compound	space group	theory	result
ZrRh$_2$Ag	P4/mmm	r²SCAN	interband contribution to ε$_2$ at 0.5 eV 24; interband contribution to ε$_2$ at 0.75 eV 28; interband contribution to ε$_2$ at 1 eV 26; interband contribution to ε$_2$ at 1.25 eV 15; interband contribution to ε$_2$ at 1.5 eV 13; interband contribution to ε$_2$ at 2 eV 31
ordered In$_{0.75}$Ga$_{0.25}$	P4/mmm	r²SCAN	interband contribution to ε$_2$ at 0.5 eV 115; interband contribution to ε$_2$ at 0.75 eV 61; interband contribution to ε$_2$ at 1 eV 46; interband contribution to ε$_2$ at 1.25 eV 47; interband contribution to ε$_2$ at 1.5 eV 30; interband contribution to ε$_2$ at 2 eV 16
ScMgPtAg	F$\bar{4}$3m	r²SCAN	interband contribution to ε$_2$ at 0.5 eV 60; interband contribution to ε$_2$ at 0.75 eV 57; interband contribution to ε$_2$ at 1 eV 24; interband contribution to ε$_2$ at 1.25 eV 11; interband contribution to ε$_2$ at 1.5 eV 7.2; interband contribution to ε$_2$ at 2 eV 7.9
Pd$_8$SbAs$_2$	C2/m	r²SCAN	interband contribution to ε$_2$ at 3 eV 11; interband contribution to ε$_2$ at 5 eV 6.6
GeP	R$\bar{3}$m	r2SCAN+rVV10	interband contribution to ε$_2$ at 3 eV 7.8; interband contribution to ε$_2$ at 5 eV 16
Mg$_2$NiRh$_2$PdZn$_2$	P$\bar{4}$m2	r²SCAN	interband contribution to ε$_2$ at 0.5 eV 21; interband contribution to ε$_2$ at 0.75 eV 23; interband contribution to ε$_2$ at 1 eV 25; interband contribution to ε$_2$ at 1.25 eV 26; interband contribution to ε$_2$ at 1.5 eV 23; interband contribution to ε$_2$ at 2 eV 18
Ti$_2$CuSi$_2$	C2/m	r²SCAN	interband contribution to ε$_2$ at 3 eV 14; interband contribution to ε$_2$ at 5 eV 11
Ba$_2$Ag$_{12}$Al$_5$	R$\bar{3}$m	r²SCAN	interband contribution to ε$_2$ at 0.5 eV 101; interband contribution to ε$_2$ at 0.75 eV 77; interband contribution to ε$_2$ at 1 eV 52; interband contribution to ε$_2$ at 1.25 eV 34; interband contribution to ε$_2$ at 1.5 eV 22; interband contribution to ε$_2$ at 2 eV 14
LaMgPd$_2$Ga$_2$	P$\bar{3}$m1	r²SCAN	interband contribution to ε$_2$ at 3 eV 7.2; interband contribution to ε$_2$ at 5 eV 7.0
Ag$_8$Si	I4/mmm	r²SCAN	interband contribution to ε$_2$ at 0.5 eV 113; interband contribution to ε$_2$ at 0.75 eV 82; interband contribution to ε$_2$ at 1 eV 48; interband contribution to ε$_2$ at 1.25 eV 24; interband contribution to ε$_2$ at 1.5 eV 15; interband contribution to ε$_2$ at 2 eV 8.2
Cu$_5$SnGe	P4/mmm	r²SCAN	interband contribution to ε$_2$ at 0.5 eV 49; interband contribution to ε$_2$ at 0.75 eV 17; interband contribution to ε$_2$ at 1 eV 9.7; interband contribution to ε$_2$ at 1.25 eV 7.6; interband contribution to ε$_2$ at 1.5 eV 6.7; interband contribution to ε$_2$ at 2 eV 7.7
BaSrAu2As2	P-3m1	r2SCAN+rVV10	interband contribution to ε$_2$ at 0.5 eV 9.6; interband contribution to ε$_2$ at 0.75 eV 11; interband contribution to ε$_2$ at 1 eV 10; interband contribution to ε$_2$ at 1.25 eV 7.0; interband contribution to ε$_2$ at 1.5 eV 6.5; interband contribution to ε$_2$ at 2 eV 12